Computed values

(102) tetragonal intermetallic MnCuAl2 surface (space group P4/mmm) by DFT (r2SCAN) -> work function 4.60 eV
Ag2CuSbS4 (space group I-42m), (103) surface by r2SCAN+rVV10 (remark: perhaps lowered by a distortion) -> E_surf 0.55 J/m^2
Er2CuGe4O12 (space group P-1), (111) surface by DFT (r2SCAN) -> E_surf 0.87 J/m^2
monoclinic Ba2GeAs2 (space group P2_1/c) by r2SCAN+rVV10 -> ρ_calc 5.29 g cm⁻³, formation energy with respect to competing phases -23 meV atom⁻¹, cohesive energy of the solid 4.04 eV atom⁻¹
NiIrSi (space group Pnma), (013) surface, no spin by DFT (r2SCAN) -> work function 5.14 eV
orthorhombic Ti3GeO8 (space group Cmmm) by evGW0 from r2SCAN -> evGW0 direct band gap 3.59 eV
cubic zirconium indium nitride (Zr3InN) (space group Pm-3m), elements: metals by DFT (r2SCAN) -> lowest formation energy of an AB + BA antisite defect pair 1.99 eV
monoclinic potassium indium sulfide (KIn5S8) (space group C2/m) by DFT (r2SCAN) -> ρ_calc 4.30 g cm⁻³, formation energy with respect to competing phases -2 meV atom⁻¹, cohesive energy of the solid 3.49 eV atom⁻¹